Calculated properties

According to SevenNet-l3i5 (machine-learned potential), Bi2Te [P-3m1] ((0001) in-plane biaxial strain of +0.75%) has an E_strain of 0.599 meV/atom and a mean in-plane stress σ∥ (positive = tensile) of 0.354 GPa.
According to DFT (PBEsol), PtGe3Se3Te [P4/mmm] (-2% uniaxial deformation along [110]) has an E_strain of 1.965 meV/atom and a σ (uniaxial, tension positive) of -1.387 GPa.
According to PBE+D3, ordered Cd0.25Zn0.75S0.5Te0.5 [Cmm2] ((010) in-plane biaxial strain of -2%) has an E_strain of 5.604 meV/atom and a mean in-plane stress σ∥ (positive = tensile) of -1.735 GPa.
At the PET-OMAD-S (machine-learned potential) level, ordered Ge0.75Si0.25 [P-3m1] ((11-20) in-plane biaxial strain of +1%) shows an E_strain of 2.153 meV/atom and a mean in-plane stress σ∥ (positive = tensile) of 1.547 GPa.
At the PET-OMAD-S+D3(BJ) (machine-learned potential) level, ordered MoSe1.5Te0.5 [P3m1] ((0001) in-plane biaxial strain of +1.2%) shows an E_strain of 3.704 meV/atom and a mean in-plane stress σ∥ (positive = tensile) of 2.525 GPa.
According to MACE-MPA-0+D3(BJ) (machine-learned potential), As2S3 [P-1] (-2.25% uniaxial deformation along [100]) (remark: doubtful: a label or description may not fit the structure that was computed) has an E_strain of 1.361 meV/atom and a σ (uniaxial, tension positive) of -0.838 GPa.
At the PW91 level, Cs5RbBr6 [P2/m] (uniaxial [100] strain of -2.4%, laterally clamped) shows an E_strain of 2.070 meV/atom and a σ (uniaxial, tension positive) of -0.717 GPa.
According to bond-order (force field), ordered CdSe0.25Te0.75 [R3m] ((10-10) in-plane biaxial strain of +1%) has an E_strain of 1.331 meV/atom and a mean in-plane stress σ∥ (positive = tensile) of 0.659 GPa.
According to DFT (PBE), TiCoNiSi6 [I4mm] (+1.5% uniaxial deformation along [100]) has an E_strain of 1.232 meV/atom and a σ (uniaxial, tension positive) of 2.061 GPa.
At the PET-OMat-S (machine-learned potential) level, Co2NiSi6 [I4/mmm] ((100) in-plane biaxial strain of +2%) shows an E_strain of 6.933 meV/atom and a mean in-plane stress σ∥ (positive = tensile) of 4.116 GPa.
At the PET-MAD-S 1.6 (machine-learned potential) level, CoNi2Si6 [P-3m1] (under biaxial strain of +1.5% in the (0001) plane, other dimensions fixed) shows an E_strain of 6.127 meV/atom and a mean in-plane stress σ∥ (positive = tensile) of 4.767 GPa.
According to PET-OMat-S+D3(BJ) (machine-learned potential), ordered In0.4Ga0.6P0.8As0.2 [Imm2] ((010) in-plane biaxial strain of -0.8%) has an E_strain of 1.265 meV/atom and a mean in-plane stress σ∥ (positive = tensile) of -1.144 GPa.